{"formula": "titanium vanadium silicide (Ti2VSi2)", "sg": "P4/mbm, no. 127", "case": "(100) face, 9.6 Å thick", "xc": "PBEsol", "average nearest-neighbor distance ⟨d_NN⟩ [Å]": 2.466, "height difference between the highest and lowest nuclei in the film [Å]": 8.393, "minimum atomic pair distance r_min [Å]": 2.378}
{"formula": "Hf2TaSe4Te2", "sg": "C2/m", "case": "sheet, 2 layers", "xc": "r2SCAN+D3(BJ)", "average nearest-neighbor distance ⟨d_NN⟩ [Å]": 2.668, "vertical distance between the top and bottom atoms [Å]": 10.34, "average spacing between neighboring layers [Å]": 6.599}
{"formula": "intermetallic VFe4Pt5", "sg": "P4/mmm, no. 123", "case": "(110) face, 7.6 Å thick", "xc": "r²SCAN", "average nearest-neighbor distance ⟨d_NN⟩ [Å]": 2.633, "height difference between the highest and lowest nuclei in the film [Å]": 5.967, "minimum atomic pair distance r_min [Å]": 2.595}
{"formula": "CsZnAs", "sg": "P-6m2", "case": "(11-20) surface, 10.6 Å film", "xc": "HSE06", "average nearest-neighbor distance ⟨d_NN⟩ [Å]": 2.774, "height difference between the highest and lowest nuclei in the film [Å]": 9.784, "minimum atomic pair distance r_min [Å]": 2.305}
{"formula": "magnesium lanthanum nickel arsenide (MgLaNi2As2)", "sg": "P-3m1, no. 164", "case": "(10-10) face, 10.7 Å thick", "xc": "r²SCAN", "average nearest-neighbor distance ⟨d_NN⟩ [Å]": 2.495, "height difference between the highest and lowest nuclei in the film [Å]": 9.537, "minimum atomic pair distance r_min [Å]": 2.224}
{"formula": "PtSSe", "sg": "P-3m1, no. 164", "case": "sheet, thickness 1 layer", "xc": "r2SCAN+D3(BJ)", "average nearest-neighbor distance ⟨d_NN⟩ [Å]": 2.437, "vertical distance between the top and bottom atoms [Å]": 2.575, "unit-cell parameter a [Å]": 3.605}
{"formula": "In2AlPAs2", "sg": "P-3m1", "case": "(10-10) surface, 13.4 Å film", "xc": "r²SCAN", "average nearest-neighbor distance ⟨d_NN⟩ [Å]": 2.585, "height difference between the highest and lowest nuclei in the film [Å]": 13.55, "minimum atomic pair distance r_min [Å]": 2.434}
{"formula": "intermetallic CoNiCu4", "sg": "Cm, no. 8", "case": "(010) face, 4.9 Å thick", "xc": "PBEsol", "average nearest-neighbor distance ⟨d_NN⟩ [Å]": 2.363, "height difference between the highest and lowest nuclei in the film [Å]": 3.611, "minimum atomic pair distance r_min [Å]": 2.196}